Computed values

intermetallic MnReFe₄Al₆ [C2/m] by DFT (PBEsol) → average distance d_avg from Mn to the 14 nearest atoms 2.694 Å, average distance d_avg from Re to the 14 nearest atoms 2.701 Å